{"compound": "YTiAsO", "space_group": "P4/nmm", "method": "DFT (r2SCAN)", "net spin moment [μB per atom]": 0.0}
{"compound": "Hf4Co2IrCu intermetallic", "space_group": "R-3m, no. 166", "method": "DFT (r2SCAN)", "net spin moment [μB per atom]": 0.2}